Simulation summary

Compound  Space group  Case  Functional  Remark  Result  lab value
Ca₆HfS₈  Fm3̄m, No. 225  -  r2SCAN  -  calculated smallest valence-to-conduction band gap at the same k-point 2.676 eV  -
Ba₄N₂ClI  R3̄m, No. 166  -  PBEsol  -  calculated smallest valence-to-conduction band gap at the same k-point 0.930 eV  -
YNiHgGe₂  I4̄m2, No. 119  +0.75% biaxial strain parallel to (001)  MACE-MPA-0 (machine-learned potential)  -  average volume per atom 19.5 Å3/atom  -
Sc2CuAg  P4/mmm  -  MS2  doubtful  D(E) averaged from about 0.2 eV below to about 0.2 eV above EF 0.703 states/eV per atom; average band velocity magnitude at EF 4.011 10⁵ m/s  -
NbRu₂  I4/mmm, No. 139  -  optB88-vdW  -  D(E) averaged from about 0.2 eV below to about 0.2 eV above EF 0.872 states/eV per atom; average band velocity magnitude at EF 4.183 10⁵ m/s  -
MgHgSe₂  Pmn2₁, No. 31  -  HISS  -  calculated smallest valence-to-conduction band gap at the same k-point 1.829 eV  -
chalcopyrite GaAlP₂  -  -  HSE06  -  average volume per atom 20.5 Å3/atom  -
MgBi4O8  P-1  +1% biaxial strain in the (001) plane  HSE06  -  calculated band gap 1.94 eV  -
GeSiO₄  I4₁md, No. 109  +2% strain along the [110] axis, no transverse cell relaxation  r2SCAN  -  energy relative to the unstrained structure 3.844 meV per atom; uniaxial stress (+ tensile, − compressive) 7.071 GPa  -
InAl₃N₃P  Pm, No. 6  -  HSE06  -  average volume per atom 13.6 Å3/atom  -
LiAgHgSiSe3Te  P1  -  MACE-MPA-0 (machine-learned potential)  -  average volume per atom 27.3 Å3/atom  -
hexagonal diamond elemental silicon  P6₃/mmc, No. 194  -3% biaxial strain parallel to (101̄0)  B3LYP  doubtful: the step to a band edge, which was taken from another method's bands, may not hold here  calculated smallest valence-to-conduction band gap at the same k-point 1.844 eV  unstrained Si (Fd-3m): smallest direct gap = 3.4 eV (298 K, at Γ)
W₂TaSi₆  Fmmm, No. 69  -  r2SCAN  -  electron-phonon resistivity at 300 K 17.0 μΩ·cm  -
Pb₂ZnSn₃Se₆  C2/m, No. 12  -  PBEsol  -  formation energy from the elements -0.44 eV atom⁻¹  -
Ti₂TeSe₅  Pm, No. 6  -  rVV10  -  formation energy from the elements -0.73 eV atom⁻¹  -
glaserite-type Cs₃NaMo₂O₈  -  -  LC-ωPBE  -  bulk modulus B0 23 GPa  -
SrAg2GaSi  I4mm  -  HSE06  -  average volume per atom 21.3 Å3/atom  -
LiYAuIn  F4̄3m, No. 216  fixed LiYAuAl cell  HSE06  -  calculated smallest valence-to-conduction band gap at the same k-point 1.407 eV  -
Ru₇Ir  Fmm2, No. 42  -  MACE-MPA-0 (machine-learned potential)  -  average volume per atom 13.9 Å3/atom  -
K₂AuCuS₂  C2/m, No. 12  -  PBEsol  -  static dielectric constant κ 10.9  -
LaPd₂Au  P4/mmm, No. 123  -  PBEsol  -  D(E) averaged from about 0.2 eV below to about 0.2 eV above EF 0.236 states/eV per atom; average band velocity magnitude at EF 5.572 10⁵ m/s; Hill-averaged shear modulus GH 33.87 GPa; E_VRH 93.23 GPa; elastic stiffness c11 174.5 GPa; elastic stiffness c12 114.3 GPa  -
Na₂AgBi  Cmcm, No. 63  -  mBJ  doubtful  reciprocal of the direction-averaged inverse hole effective mass 0.604 m_e  -
HgAs₂  Pna2₁, No. 33  -  PET-OMat-S (machine-learned potential)  -  bulk modulus B0 37 GPa  -
zinc-blende gallium mononitride  -  -2% biaxial strain parallel to (110)  PBEsol on HSE06 bands + spin-orbit coupling  -  electron mobility (directional average, 300 K) 1941 cm²/Vs; average electron mobility in the strained plane at room temperature 1847 cm²/Vs; 300 K electron mobility, perpendicular to the plane of strain 2130 cm²/Vs; directionally averaged hole mobility at room temperature 131.4 cm²/Vs; mean in-plane hole mobility at room temperature (plane of strain) 175.9 cm²/Vs; 300 K hole mobility in the direction normal to the strained plane 42.60 cm²/Vs  unstrained GaN (zincblende, F-43m): hole mobility = 350 cm²/(V s); unstrained GaN (β, F-43m): electron mobility = 760 cm²/(V s) (300 K, Hall mobility, relatively pure samples)